DFT results

According to r2SCAN+rVV10, CsIn₂AsSe₂ (space group P4̄m2) has a ρ_calc of 5.28 g/cm³, an energy above the convex hull of competing phases of 34 meV per atom and an atomisation energy per atom of 3.28 eV atom⁻¹.
At the r2SCAN level, Ti₂SnO₆ (space group P4₂/mnm) shows a total magnetic moment per atom of 0.00 μB/atom.
At the r2SCAN level, Rb2YPd5As2 (space group Cmcm) shows a ρ_calc of 6.90 g/cm³, an energy above the convex hull of competing phases of 3 meV per atom, an atomisation energy per atom of 3.87 eV atom⁻¹ and a DOS at the Fermi level of 0.36 per eV per atom.
According to r2SCANh, NaScSe₂ (space group R3̄m) has an atomic volume of 22.9 Å3/atom.
According to r2SCAN, Zr6Pd2Ag (space group I4/mmm) has a total magnetic moment per atom of 0.00 μB/atom.
At the PBEsol level, a (111) slab of Hf₄CuAu₃ (space group Pmm2) shows a surface energy per unit area of 1.98 J m⁻².
At the HSE06 level, PbSbF₇ (space group P1̄) shows a computed band gap of 5.64 eV.
According to r2SCAN, ThC2 (space group I4/mmm) (no spin) has a ρ_calc of 9.19 g/cm³, an atomisation energy per atom of 7.41 eV atom⁻¹ and a DOS at the Fermi level of 0.433 per eV per atom. In the lab, ThC2 (monoclinic, C2/c) shows a density of 8.96 g/cm³ and a cohesive energy of 7.35 eV per atom (atomization energy from thermochemical data at 298 K).